DFT results

Formula, Space group, System, Theory, Remark, Result
ordered AlSb0.75As0.25, P-43m, "Li-for-Al substitution (LiAl), an ordered alloy", r2SCAN+rVV10 with HSE06 band edges, -, ZPL (e⁻ capture at q = -1) 0.81 eV; relaxation energy for electron capture in charge state -1 0.15 eV; average phonon energy for electron capture in charge state -1 33 meV; lower limit of the Huang-Rhys parameter for electron capture at q = -1 4.7; classical nonradiative multiphonon (NMP) barrier for electron capture in charge state -1 0.71 eV; emission bandwidth at room temperature for electron capture by a center of charge -1 0.22 eV
regular Sn-O bond near the interface of amorphous SiO2 on rutile SnO2(101), -, "0.8 Å into the rutile SnO2 from interface 1, total charge 0, reaction: Sn-O + H2 → Sn-H + H-O", DFT-HSE06, one path at one site in one model; the bonds that change differ from those named; not checked against measurements, initial-state energy relative to the isolated neutral site and gas-phase H2 2.02 eV; energy of the transition state with respect to the neutral site plus free H2 2.68 eV; E_FS relative to neutral site + H2(g) 1.04 eV
wet-etch step in which HF in water breaks the Si-C bond of the SiC or SiCO model cluster Si(OH)3-CH2SiH3, -, "6 further explicit waters, etchant at 1 mol/L, dissociative path", B3LYP-D4/C-PCM, this method missed its lab check, Gibbs free energy increase at 25 °C between the two points that define the ωB97M-V barrier 151.5 kJ mol⁻¹
SiO2 on 4H-SiC(1-100), -, Si atom (bonded to 1 H at 1.74 Å and 3 C at 1.81 to 1.86 Å; bonded to the added H; 1.4 Å into the 4H-SiC from the interface) at interstitial H (charge +1; 2.9 Å into the 4H-SiC from the interface) in a stack, HSE06 ΔSCF, atoms' shifts narrowly missed their lab check; one small model of the interface; the frozen core made Si's shifts 12% too large in test molecules, Si 2p core-level shift relative to the same atom in the defect-free structure 1.50 eV
4H-carborundum, -, "O–Ga defect pair (O_i–Ga_Si), 4H polytype, charge 0, spin 1/2, on the quasi-cubic site of Si, about Cs symmetry, nucleus: Ga with 3 C at 1.94 to 1.96 Å and 1 O at 2.01 Å, part of the defect, 2.45 Å from the atom with the most spin", DFT-HSE06, -, ⁶⁹Ga quadrupole coupling constant 90.0 MHz; asymmetry of the EFG tensor 0.11; Voronoi atomic spin population ρ 0.008 electrons; spin-up minus spin-down s occupation in the atom's PAW sphere -0.002 electrons; p-orbital spin population in the atom's PAW sphere -0.008 electrons; integrated d spin density inside the atomic PAW sphere 0.013 electrons
amorphous In-Ga-Zn oxide (In:Ga:Zn = 1:4:1), -, "O atom (bonded to 1 In, 1 Ga and 1 Zn at 1.80 to 2.39 Å), defect-free, quenched sample 8", HSE06 on r2SCAN geometries, "such values missed their lab check; a learned potential made the glass; the sign means little, as η is near 1", ¹⁷O C_Q 5.36 MHz
single Cl atom on IrAl(110) (Al/Ir termination) with 6.8 preadsorbed Al(CH3) per nm², -, 1.02 nm² cell, r2SCAN+rVV10//rev-vdW-DF2, "the same calculation in rev-vdW-DF2 missed its lab check on clean surfaces; the layer rearranges into a higher form than its reference, and a lower one may exist; an adsorbed state may be short-lived", "adsorption energy E_ads (negative = bound) -1.76 eV; change in adsorbate binding energy from the clean surface (positive = weakened, negative = strengthened) 1.62 eV"
H-covered Ge(110), -, "neutral Te atom on Ge's site, 1.36 nm² cell", r2SCAN+rVV10, -, "average bond length between Te in the outermost atomic layer and its host neighbors 2.82 angstrom; average Te–host bond length for Te in the third atomic layer 2.77 angstrom; mean Te-host bond length, fourth atomic layer 2.76 angstrom; mean bond length ⟨d(Te–host)⟩ for Te at a site in the 6th atomic layer 2.76 angstrom; d̄(Te–host), top layer, without the site's H 2.80 angstrom"
lithium aluminide (LiAl), Fd-3m, "vacancy–N defect pair (Vac_Li–N_i), in a hole beside the vacant site", RPBE, not checked against measurements; may not be converged with the cell's size, formation energy relative to that of another arrangement of the same pair -0.39 eV
excess oxygen atom in a-ZrB2, -, "mean over cells, no tunneling", PBEsol + harmonic transition-state theory on rescaled r2SCAN geometries and vibrations, "not checked against measurements; a most stable site has a host atom moved to another place, and a lower one may have been missed; mostly host atoms move at a saddle, so the prefactor is poor; a cell of the glass isn't fully settled; the settled glass's own saddles weren't calculated, which makes the barrier unsure; for H in metallic glasses such barriers are mostly above the measured ones; a learned potential made the glass; may be off by several orders of magnitude", decimal logarithm of diffusivity D in m²·s⁻¹ at T = 25 °C -50.3; decimal logarithm of diffusivity D in m²·s⁻¹ at T = 100 °C -41.6; decimal logarithm of diffusivity D in m²·s⁻¹ at T = 400 °C -26.0
amorphous indium gallium zinc oxide with an atomic ratio of In:Ga:Zn = 3:1:1, -, "Zn atom (with a share of the trapped electrons; neighbours O at 1.98, 2.02 and 2.06 Å; nearest metal In at 2.55 Å; 1.66 Å from the defect) at an O vacancy holding one H (charge -1; as H on metal; the missing O was bonded to 2 In and 2 Zn; nearest metals Zn at 1.7 Å, In at 1.9 Å, Zn at 2.2 Å, In at 2.4 Å and Zn at 3.3 Å)", DFT-r2SCAN, "a learned potential made the glass; it may ionize in a larger cell; metals trap two of the electrons, and in HSE06 such forms are almost never as stable as charge +1", s-electron gain inside the atomic sphere vs. the same atom with no defect 0.05
the aqueous cleavage of the In-O bond of In(OH)2(H2O)-OIn(OH)2(H2O) (a cluster model of In2O3) by HF with H3O⁺, -, "3 further explicit waters, etchant at 1 mol/L, its parts already together, a path on which the metal first binds the new group", ωB97M-V/SMD//B3LYP-D4, "this method missed its lab check; a structure keeps a stray imaginary mode; the metal has fewer neighbors than in many solids, so may react far more easily than its film; the metal may hold too few waters; ωB97M-V's barriers on metals are below measured ones; forms with a further bridge, which can be much lower, were left out", largest free energy barrier at 25 °C measured from the reactants or any preceding minimum 51.1 kJ mol⁻¹; log10(k_Eyring/s⁻¹) per bond at 25 °C with 1 mol/L pre-associated etchant 3.8